Compound, Space group, observed, Functional, E_form [eV/atom]
Hf2ScGe2, "P4/mbm, no. 127", -, r²SCAN, -0.74
Zn3Cu2Ni4, "C2/m, no. 12", -, r²SCAN, -0.10
Fe2PSe3, Pm, -, r²SCAN, -0.29
Ru3ThSi2, "P6/mmm, no. 191", -, r²SCAN, -0.77
Ru2RhO6, "P321, no. 150", -, r²SCAN, -1.07
AgBaTe2, "P4/nmm, no. 129", -, r²SCAN+rVV10, -1.09
U2V2O11, P21/c, -, r²SCAN, -2.89
V2C, "Pnma, no. 62", "V2C (phase not stated): formation enthalpy = -147.5 kJ/mol, or -0.5096 eV/atom (298 K)", r²SCAN, -0.57
Bi2Hf, "I4/mcm, no. 140", -, r²SCAN+rVV10, -0.21
ThSi2, "I41/amd, no. 141", "formation enthalpy = -42 kcal/mol (Cc (tetragonal, α), 298 K)", r²SCAN, -0.61
AuCu3-type Tl3Tm, -, -, r²SCAN, -0.23
Zn3AgPt12, "P4/mmm, no. 123", -, r²SCAN, -0.28
Ni3Co3Ta2, "Pmmm, no. 47", -, r²SCAN, -0.20
Bi2NaSbO6, "R3, no. 146", -, r²SCAN, -1.51
Ga2AgRh2, "P4/mbm, no. 127", -, r²SCAN, -0.49
TaKCl6, "C2/c, no. 15", -, r²SCAN+rVV10, -1.86
C16H11Cl4CsO6, "P-1, no. 2", -, r²SCAN+rVV10, -0.43
Mo4(P4O13)(PO4)(P2O7), P-1, -, r²SCAN+U, -2.33
CsU(PO4)2, C2/m, -, r²SCAN+U, -2.85
PaLi2I6, "P-31c, no. 163", -, r²SCAN+rVV10, -1.26
Al5Sr5Ge, "P-6m2, no. 187", -, r²SCAN, -0.36
Ga5NaI6, "C2/m, no. 12", -, r²SCAN+rVV10, -0.47
C18H42B20, "P-1, no. 2", -, r²SCAN+rVV10, -0.09
C9H13NO3, "P21, no. 4", -, r²SCAN+rVV10, -0.32